DFT results

ordered MgSi0.5Ge0.5N2 (Pc) by optB88-vdW (remark: doubtful: it includes the strain energy of another functional's geometry) -> energy of mixing from MgSiN2 and MgGeN2 in the Pna21 structure 3.500 meV/atom